Computed values

crystal  system  theory  remark  energy change on adsorption of the intact molecule (negative if bound) [eV]
amorphous SiO2 with 4.1 OH per nm²  dichlorobis(cyclopentadienyl)hafnium adsorbed on a full inhibitor layer of bis(dimethylamino)dimethylsilane (bound by SiMe2(NMe2)2 + H* → SiC4H12N* + C2H7N; 2.1 per nm²), less one molecule per cell,, 1.45 nm² cell  ωB97M-V//r²SCAN+rVV10  not checked against measurements; one patch of a glass that a learned potential made; the reference layer relaxed to a lower form; the slab has a lower form  -0.98